Task: estimate the r2SCAN meta-GGA result for hexagonal Pb3Zr5Se in P63/mcm.
Answer: Zr 4d orbital occupancy per atom 3.1, occupied Zr 4d band centre relative to EF -2.03 eV, Pb 6s orbital occupancy per atom 1.4, occupied Pb 6s band centre relative to EF -9.45 eV, Pb 6p orbital occupancy per atom 3.0 and occupied Pb 6p band centre relative to EF -2.78 eV

Task: estimate the r²SCAN+rVV10 result for Rb2HgZn2Br6 in P-1.
Answer: Br 4p orbital occupancy per atom 5.7 and mean energy of the filled bromine 4p states measured from the valence band edge -1.94 eV